Within HSE06//r²SCAN+rVV10, the reaction O(surface) + 2 HBr(g) → 2 Br(surface) + H2O(g) on initially bare rutile TiO2(110), after replacing 3.5 O per nm² by 2 Br each (1.15 nm² cell) (remark: not checked against measurements; sensitive to the slab's thickness) is found to have a mean reaction energy (from zero up to this coverage) of -0.39 eV and a mean reaction energy (from 2.6 per nm² up to this coverage) of 0.32 eV. The reaction HCl(g) → HCl(surface, split or whole) on hydroxyl-terminated m-HfO2 (-111), 2.3 terminal plus 2.3 bridging OH per nm², at a HCl coverage of 1.5 per nm² (1.31 nm² surface cell) was studied in RPA@PBEsol//r²SCAN+rVV10 (remark: not checked against measurements), where its mean reaction energy (from zero up to this coverage) equals -1.73 eV. Within r²SCAN+rVV10, the reaction HCl(g) → HCl(surface, split or whole) on OH/H2O-terminated GaN(0001) (3:1, one ligand on every top Ga) after HCl adsorption at 1.9 nm⁻² (1.05 nm² surface cell) (remark: not checked against measurements; a rebuilt layer, which a real surface needn't reach; the polar slab has an unscreened field; the starting surface has a lower form) is found to have a mean reaction energy (from zero up to this coverage) of -1.42 eV and a mean reaction energy (from 1.0 per nm² up to this coverage) of -1.37 eV. Within RPBE//r²SCAN+rVV10, the reaction HCl(g) → HCl(surface, split or whole) on Si(111), with one H on each top Si atom, after adsorbing 1.7 HCl per nm² (1.15 nm² cell) (remark: r2SCAN+rVV10 missed its lab check on metals; a rebuilt layer, which a real surface needn't reach) is found to have a mean reaction energy (from zero up to this coverage) of 0.06 eV and a mean reaction energy (from 0.9 per nm² up to this coverage) of 0.10 eV. The reaction 1/2 N2(g) → N(surface) on N-covered Ru(0001) at a coverage of 5.3 N atoms/nm², starting from the clean surface (0.76 nm² surface cell) was studied in r²SCAN+rVV10 (remark: this method missed its lab check), where its mean reaction energy (from zero up to this coverage) equals -1.05 eV and its mean reaction energy (from 4.0 per nm² up to this coverage) equals -0.48 eV. The reaction 1/2 S2(g) → S(surface) on S-covered Al(110) at a coverage of 2.2 S atoms/nm², starting from the clean surface (0.90 nm² surface cell) was studied in RPBE//r²SCAN+rVV10 (remark: r2SCAN+rVV10 missed its lab check), where its mean reaction energy (from zero up to this coverage) equals -2.03 eV and its mean reaction energy (from 1.1 per nm² up to this coverage) equals -1.90 eV. The reaction 1/2 F2(g) → F(surface) on Mo(110), with half a layer of O in threefold hollows (2×1), after adsorbing 21.5 F per nm² (1.12 nm² cell) was studied in rev-vdW-DF2//r²SCAN+rVV10 (remark: r2SCAN+rVV10 missed its lab check; a rebuilt layer, which a real surface needn't reach), where its mean reaction energy (from zero up to this coverage) equals -3.33 eV and its mean reaction energy (from 14.3 per nm² up to this coverage) equals -3.32 eV. The reaction HF(g) → F(surface) + 1/2 H2(g) on initially bare Cu(111), after adsorbing 27.3 F per nm² (0.66 nm² cell) was studied in RPBE//r²SCAN+rVV10 (remark: r2SCAN+rVV10 missed its lab check; a rebuilt layer, which a real surface needn't reach), where its mean reaction energy (from zero up to this coverage) equals 0.51 eV. The reaction O(surface) + F2(g) → 2 F(surface) + 1/2 O2(g) on rearranged form of amorphous Al2O3 with F, after replacing 5.4 O per nm² by 2 F each (1.11 nm² cell) was studied in RPBE//r²SCAN+rVV10 (remark: not checked against measurements; a rebuilt layer, which a real surface needn't reach; one patch of a glass that a learned potential made), where its mean reaction energy (from zero up to this coverage) equals -3.97 eV. Within RPBE//r²SCAN+rVV10, the reaction H2O(g) → O(surface) + H2(g) on initially bare Pt(111), after adsorbing 3.7 O per nm² (0.80 nm² cell) (remark: r2SCAN+rVV10 missed its lab check; r2SCAN+rVV10's magnetism here may be an artefact) is found to have a mean reaction energy (from zero up to this coverage) of 1.56 eV. The reaction HCl(g) → HCl(surface, split or whole) on SiO2(101) (α-cristobalite, 4.9 single silanols per nm² as prepared) after adsorption of HCl to a coverage of 0.6 per nm² (1.63 nm² surface cell) was studied in rev-vdW-DF2//r²SCAN+rVV10 (remark: not checked against measurements), where its mean reaction energy (from zero up to this coverage) equals -0.45 eV. The reaction S(surface) + 2 H2O(g) → 2 O(surface) + H2S(g) + H2(g) on single layer of MoS2 in which 0.7 sulfur atoms per nm² have each been exchanged for 2 O (1.40 nm² surface cell) was studied in r²SCAN+rVV10 (remark: not checked against measurements), where its mean reaction energy (from zero up to this coverage) equals 3.04 eV. The reaction H(g) → H(surface) on initially bare Ni(100), after adsorbing 16.7 H per nm² (0.96 nm² cell) was studied in RPBE//r²SCAN+rVV10 (remark: r2SCAN+rVV10 missed its lab check; its electronic state is in doubt), where its mean reaction energy (from zero up to this coverage) equals -2.66 eV. The reaction H2O(g) → O(surface) + H2(g) on dimerized Si0.5Ge0.5(100) (2×1) with one H at each end of every dimer, after O adsorption at an areal density of 3.3 atoms per nm² (1.23 nm² surface cell) was studied in rev-vdW-DF2//r²SCAN+rVV10 (remark: r2SCAN+rVV10 missed its lab check on metals; a rebuilt layer, which a real surface needn't reach; one random arrangement of the alloy), where its mean reaction energy (from zero up to this coverage) equals -1.23 eV. The reaction 1/2 O2(g) → O(surface) on NiAl(110) + 17.3 O/nm² (adsorbed on the bare surface) (0.92 nm² surface cell) was studied in r²SCAN+rVV10 (remark: this method missed its lab check; a rebuilt layer, which a real surface needn't reach; r2SCAN+rVV10's magnetism here may be an artefact), where its mean reaction energy (from zero up to this coverage) equals -4.17 eV and its mean reaction energy (from 13.0 per nm² up to this coverage) equals -4.59 eV. Within rev-vdW-DF2//r²SCAN+rVV10, the reaction NH2(surface) + 1/2 Br2(g) → Br(surface) + 1/2 N2(g) + H2(g) on a-Si3N4 with mixed NH2/NH termination (restructured, 0.9 NH2 groups/nm² exchanged for Br) (1.16 nm² surface cell) (remark: not checked against measurements; its edge-sharing tetrahedra may be unusually reactive; one patch of a glass that a learned potential made) is found to have a mean reaction energy (from zero up to this coverage) of -0.09 eV.